Computed values

crystal & system & theory & remark & result \\
\hline
α-cristobalite SiO2(101) surface with 2.4 OSi(CH3)3 and 2.4 OH groups per nm² & C atom (in a molecule with no bond to the surface; bonded to H, N and C; one of 2 alike) of intact adsorbed pyridine, coverage 0.61 × 10¹⁴ cm⁻² & PBEsol ΔSCF on r2SCAN+rVV10 geometries & its lab check passed, but had no case like this; one of several forms of this termination & core-level C 1s binding energy (from the vacuum level of the adsorbate-free surface, calibrated to one measured line) 290.91 eV \\
F2 adsorbed on TiN(111) terminated by a NH monolayer that continues the N sublattice & coverage 1.08 per nm², reacted: split into 2 × F (on Ti), 1 F-F bond opened & RPBE & not checked against measurements; an idealized termination & reactive adsorption energy from the gas (negative if exothermic) -6.53 eV \\
Hf adatom on the Al-terminated D0_22-Al3Hf(112) surface & topmost atoms moved to the most favorable positions found, as-cut periodicity retained & RPBE + transition-state theory with r2SCAN vibrations & the same calculation in r2SCAN missed its lab check on pure metals' adatoms; its lowest form is Hf on Al's site plus Al adatom; a lower path may exist; no saddle was resolved above the path's highest minimum; the saddle point is unconfirmed; uses lower magnetic states in which it wasn't relaxed & log10 of the defect's own diffusion coefficient in cm²/s at 300 °C (across [11-1]) -15.4; log10 of the surface mass-transport diffusivity δD in cm³/s at 100 °C (across [11-1], stoichiometric crystal) -49.7; log10 of the surface mass-transport diffusivity δD in cm³/s at 300 °C (across [11-1], stoichiometric crystal) -35.7; log10 of the surface mass-transport diffusivity δD in cm³/s at 400 °C (across [11-1], stoichiometric crystal) -31.8 \\
gaseous SiH2Et & name: ethyldihydridosilicon & binary-encounter-Bethe (BEB) theory on Hartree-Fock orbitals with an ωB97M-V threshold & not checked against measurements & total electron-impact ionization cross section at 8 eV 0.0131 Å²; total electron-impact ionization cross section at 10 eV 0.367 Å²; total electron-impact ionization cross section at 12 eV 0.703 Å²; total electron-impact ionization cross section at 15 eV 1.73 Å²; total electron-impact ionization cross section at 20 eV 4.00 Å²; total electron-impact ionization cross section at 30 eV 7.21 Å² \\